Calculations on SiH2(NMe2)2 adsorbed on Ir(111), with a quarter layer of O in fcc hollows (2×2) (coverage 0.98 per nm², intact) with vdW-DF2 (remark: at best metastable, as a reacted form is lower in r2SCAN+rVV10) yield a shortest bond from adsorbate H to surface Ir of 1.77 angstrom.